Simulation summary

| crystal | symmetry | theory | ΔHf [eV per atom] |
|---|---|---|---|
| Mn3IrSi | P213 | DFT-PBE | -0.28 |